DFT results

Formula & Symmetry & Functional & Mixing enthalpy with respect to R-3c CaAl2B2O7 and R-3c CaGa2B2O7 [meV atom⁻¹] \\
\hline
Ca2Al3GaB4O14 & R3 & PBEsol & -0.609 \\